Simulation summary

Task: estimate the GGA-PBEsol result for TiB2 [P6/mmm] (at the lattice parameters of HfB2).
Answer: theoretical energy gap 0.0 eV
Experimentally, unstrained TiB2 (P6/mmm) has a band gap of 0 eV (a metal, no gap).

Q: What does GGA-PBEsol give for ordered Hf0.5Zr0.5Cr2N3 [P3m1] (at the lattice parameters of HfZrTi4N6) (remark: doubtful)?
A: The theoretical energy gap is 0.0 eV.

Q: What does HSE06 give for a 2D sheet of InSe (+1% in-plane biaxial strain)?
A: The theoretical energy gap is 2.0 eV.

Task: estimate the r2SCANh result for LuIn2GaO6 [R3].
Answer: theoretical energy gap 3.3 eV

Q: What does GW (G0W0 from PBE) give for H [P63/mmc]?
A: The theoretical energy gap is 14.5 eV.
In experiments on H2 (solid, P63/mmc), the optical gap is 11.1 eV (solid hydrogen, absorption edge, approximate).

Task: estimate the PBE+D4 result for Sr2CaF6 [Immm] (under 10 GPa pressure).
Answer: theoretical energy gap 7.7 eV

Q: What does LDA give for NaSH [Pbcm]?
A: The theoretical energy gap is 3.1 eV.

Q: What does GGA-PBEsol give for Ta2Zr3CN4 [I4/mmm]?
A: The theoretical energy gap is 0.0 eV.